{"formula": "Fe3Co4As", "sg": "Im-3m, No. 229", "xc": "DFT-r2SCAN", "total magnetic moment per atom [μB per atom]": 2.0}
{"formula": "Y2Ir6P", "sg": "R-3m, No. 166", "xc": "DFT-r2SCAN", "total magnetic moment per atom [μB per atom]": 0.0}
{"formula": "Si3B18As8Se", "sg": "P321", "xc": "r2SCAN+rVV10", "total magnetic moment per atom [μB per atom]": 0.0}
{"formula": "cesium tetrabromocadmate", "sg": "Ama2, No. 40", "xc": "DFT-PBE", "total magnetic moment per atom [μB per atom]": 0.0}
{"formula": "FeVN2", "sg": "P63/mmc, No. 194", "xc": "DFT-r2SCAN", "total magnetic moment per atom [μB per atom]": 1.0}
{"formula": "KMnMoF6", "sg": "F-43m, No. 216", "xc": "DFT-PBE", "total magnetic moment per atom [μB per atom]": 0.2}
{"formula": "Cr2Si2O7", "sg": "P-31m, No. 162", "xc": "r2SCAN+U", "total magnetic moment per atom [μB per atom]": 0.0}
{"formula": "SrCoF5", "sg": "C2/c", "xc": "PBE+U", "total magnetic moment per atom [μB per atom]": 0.0}